isolated In adatom on Rh(111) at an A step (square microfacet); transition-state theory on RPBE with PBEsol's prefactor (remark: the same calculation in r2SCAN+rVV10 missed its lab check on barriers); edge-diffusion jump rate per path along the base of the step at 25 °C: 1.8e+07 s⁻¹; edge-diffusion jump rate per path along the base of the step at 100 °C: 1.9e+08 s⁻¹; edge-diffusion jump rate per path along the base of the step at 250 °C: 3e+09 s⁻¹; edge-diffusion jump rate per path along the base of the step at 400 °C: 1.4e+10 s⁻¹